{"formula": "Ir surface vacancy at the fcc Ir (111) surface", "case": "ideal bulk termination", "xc": "PBEsol", "remark": "the same calculation in r2SCAN missed its lab check on pure metals' adatoms", "energy barrier to migration [eV]": 2.32, "activation energy of diffusion, formation plus migration [eV]": 4.06}
{"formula": "cubic W", "sg": "Im-3m", "case": "diffusion of W-site Ti via W vacancies, path: the lowest for long-range travel", "xc": "PBEsol", "E_mig [eV]": 1.79}
{"formula": "tetragonal TiAlN2", "sg": "I4_1/amd", "case": "Sn_i migration, alloy with ordered site occupancies", "xc": "RPBE on r2SCAN geometries", "remark": "not checked against measurements; a lower, disordered structure isn't counted", "activation energy for migration in three dimensions [eV]": 1.45, "solution energy at the highest saddle point, relative to bulk Sn [eV]": 15.03, "ΔE (true interstitial − most stable form, on a host atom's site) [eV]": 0.83, "migration barrier for purely interstitial diffusion, without occupying a host lattice site [eV]": 0.93}
{"formula": "diffusion of the interstitial N along the Σ3 (111)[1-10] symmetric tilt grain boundary in CsCl-type IrAl", "xc": "RPBE", "remark": "not checked against measurements", "migration energy along [1-10] [eV]": 0.68, "migration energy along [11-2] [eV]": 0.68, "lowest activation energy for migration along the boundary minus that in the bulk [eV]": 0.23, "migration barrier in the easiest direction minus the bulk's, plus the segregation energy [eV]": -1.99}
{"formula": "tetragonal TiAl3", "sg": "I4/mmm", "case": "vacancy-assisted Zn migration, replacing aluminum, with an aluminum-site vacancy as its partner", "xc": "optB86b-vdW on r2SCAN geometries", "remark": "not checked against measurements; an upper bound; activation energies built on it missed their lab check", "in-plane migration barrier, (001) plane [eV]": 0.94, "Em (3D), upper bound [eV]": 1.35, "E_saddle,max (solute hops) − E_min (solute–vacancy pair) [eV]": 0.94}
{"formula": "zincite (ZnO)", "case": "Ag_i migration, path: the lowest for long-range travel within one plane, charge +1", "xc": "PBEsol", "remark": "not checked against measurements", "E_mig [eV]": 0.42}
{"formula": "Ti3SiC2", "sg": "P63/mmc", "case": "Ru migration by the vacancy mechanism, on Si's site, paired with a vacancy of Si", "xc": "PBEsol on r2SCAN geometries", "remark": "not checked against measurements; a lower path may be missing; activation energies built on it missed their lab check", "in-plane migration barrier, (001) plane [eV]": 0.76, "E_saddle,max (solute hops) − E_min (solute–vacancy pair) [eV]": 0.40}
{"formula": "Mo", "sg": "Im-3m", "case": "Ti migration by the vacancy mechanism, on Mo's site, paired with a vacancy of Mo", "xc": "optB86b-vdW on r2SCAN geometries", "remark": "not checked against measurements", "activation energy for migration in three dimensions [eV]": 1.28, "E_saddle,max (solute hops) − E_min (solute–vacancy pair) [eV]": 1.15, "solute–vacancy binding energy (positive = attractive) [eV]": -0.05}
{"formula": "the Ti adatom on Si/Ti-terminated C49 TiSi2(001)", "case": "ideal cut", "xc": "PBEsol", "remark": "the same calculation in r2SCAN missed its lab check on pure metals' adatoms; its lowest form is Ti on Si's site plus Si adatom; uses lower magnetic states in which it wasn't relaxed; this ideal face wouldn't be stable in equilibrium", "migration energy along [100] [eV]": 1.30, "Q∥ (E_f + Em) for diffusion parallel to [100], stoichiometric crystal at 300 °C [eV]": 2.92, "relative saddle energy (path ∥ [100], unreconstructed defect taken as zero) [eV]": 0.74}
{"formula": "cubic Rh", "sg": "Fm-3m", "case": "diffusion of Rh-site Mo via Rh vacancies, path: the lowest for long-range travel", "xc": "PBEsol", "E_mig [eV]": 2.08}
{"formula": "CuAu-I ordered InGaAs2", "case": "Ti_i migration, an ordered alloy, path: the lowest for long-range travel within one plane, charge +2", "xc": "HSE06", "remark": "not checked against measurements", "E_mig [eV]": 0.97}
{"formula": "α-Al2O3", "sg": "R-3c", "case": "F migration by the interstitial mechanism, path: the lowest for long-range travel within one plane, charge +1", "xc": "r2SCAN", "remark": "not checked against measurements", "E_mig [eV]": 1.91}